trigonal CaIn3La2 (P-3m1) / r²SCAN / ΔEf: -0.63 eV per atom
TmZr2Pb (Cmcm) / r²SCAN / ΔEf: -0.42 eV per atom
monoclinic NaNb5O15Rb4 (Pm) / r2SCANh / ΔEf: -2.70 eV per atom
tetragonal GaMgO4V (P4122) / r2SCAN+U / ΔEf: -2.60 eV per atom
Li8Fe4O11 (P1) / r2SCAN+U+rVV10 / ΔEf: -1.88 eV per atom
orthorhombic Ge2NiSr (Cmcm) / r²SCAN / ΔEf: -0.55 eV per atom
Cu3Mn3Te8 (R-3m) / r²SCAN / ΔEf: -0.27 eV per atom
rhombohedral Mg3O6Te (R-3) / r2SCANh / ΔEf: -2.34 eV per atom